DFT results

Within GFN1-xTB (tight binding), InAlP2 [No. 216] is found to have a configurational energy (P-4m2 ordering taken as zero) of 0.334 meV/atom.
CuPt-ordered InGaSb2 [No. 160] was studied in PBE, where its configurational energy (P-4m2 ordering taken as zero) equals 5.634 meV/atom.